Simulation summary

Crystal, Functional, Remark, Result
cubic MgAl2O4(100) covered by orthorhombic YGe3(010), r2SCAN+rVV10, -, shortest distance across 2.31 Å
Cmce Ba5Sb4(100) on Fm-3m CaS(100), r2SCAN+rVV10 with HSE06 band edges, -, valence offset (film less substrate) 1.93 eV; conduction offset (film less substrate) -0.75 eV
Pn-3m SiC2N4(100) on P-4m2 InGaSb2(100) [zincblende (110)], r2SCAN+rVV10 with HSE06 band edges, -, valence offset (film less substrate) -2.34 eV; conduction offset (film less substrate) 3.11 eV
Fm-3m Ni(100) on Pnna GeAsSe(001), r2SCAN+rVV10, this method failed a lab check: work of separation, work of separation 2.34 J/m²
PtSb on top of 4H-SiC(000-1), r2SCAN with HSE06 band edges, this method failed its lab check, electron barrier 1.21 eV; hole barrier 1.93 eV
P63/mmc Ti2GaC(0001) on Pca21 ZrO2(100), r2SCAN+rVV10, -, shortest distance across 2.03 Å; interface dipole 0.93 eV
trigonal CaMg2N2(0001)/tetragonal Cu2HgSiTe4(001), r2SCAN+rVV10 with HSE06 band edges, -, valence offset (film less substrate) -0.37 eV; conduction offset (film less substrate) 2.24 eV
PtBi2 on InGaAs2(001), DFT (r2SCAN), -, interface energy 0.62 J/m²
hexagonal NbSi2(10-11)/cubic LaN(100) interface, r2SCAN+rVV10 with HSE06 band edges, this method failed a lab check: a barrier's change between two metals on one substrate, electron barrier -0.35 eV; hole barrier 1.00 eV
HfC on top of Si(111), DFT (r2SCAN), -, interface energy 1.00 J/m²
bcc W(100) covered by orthorhombic Si2N2O(110), r2SCAN+rVV10, this method missed its lab check, electronic permittivity of the film along the normal 3.20
cubic MgAl2O4(110) covered by L12 HfIr3(110), r2SCAN+rVV10, this method failed a lab check: work of separation, work of separation 1.93 J/m²
P31c Ge3N4(10-10) on Pm-3m CsPbF3(110), r2SCAN+rVV10 with HSE06 band edges, -, valence offset (film less substrate) -0.62 eV
F-43m GaN(110) on P21/m HfS3(001), r2SCAN+rVV10, -, work of separation 0.37 J/m²; shortest distance across 2.92 Å; interface dipole 0.62 eV
orthorhombic Ti6Ge5(011) covered by TiSi2(111) [Fddd], r2SCAN+rVV10, -, work of separation 3.28 J/m²; shortest distance across 2.39 Å; contact potential 0.76 eV
"amorphous SiO2/largely crystalline HfO2 stack with an Be–Ta oxide layer, 75% Be and 25% Ta", r2SCAN with HSE06's opening, a learned potential made the glass, theoretical slab gap 4.857 eV
1T-TaSe2/1L HfSe2 junction, r2SCAN+rVV10 with HSE06 band edges, "this method failed a lab check: a barrier's change between two contacts, against spectra", electron barrier 0.321 eV; hole barrier 0.815 eV
cubic KZnF3(100) covered by cubic YN(100), r2SCAN+rVV10, -, work of separation 1.59 J/m²; shortest distance across 2.03 Å; interface dipole -0.64 eV
rutile IrO2(110) covered by L12 ThRh3(100), r2SCAN+rVV10, -, work of separation 3.75 J/m²; shortest distance across 2.28 Å; contact potential -2.58 eV
Cmcm TiSi2(001) on C2/m NbAs2(20-1), r2SCAN+rVV10, -, work of separation 2.26 J/m²; shortest distance across 2.43 Å; contact potential -0.55 eV
cubic C(111) covered by benitoite-type BaTiSi3O9(0001), r2SCAN+rVV10, -, shortest distance across 1.38 Å
"P42/nmc HfO2(001), distorted by relaxation, on Fm-3m TaN(100)", r2SCAN+rVV10, carriers leaked into the film; this method missed its lab check, electronic permittivity of the film along the normal 4.59
"cubic InAs(100)/cubic CdSe(100), lattice match 3", r2SCAN+rVV10, this method missed its lab check, conduction offset (film less substrate) -0.44 eV
TiCo2 on ZnO(10-10), DFT (r2SCAN), -, interface energy -0.44 J/m²